DFT results

Task: estimate the DFT-r2SCAN result for Hf2SiGeO8 (space group P-1) (remark: doubtful: it includes the strain energy of another functional's geometry).
Answer: energy of mixing from Si3GeO8 and Hf3GeO8 in the C2/m structure 68.98 meV/atom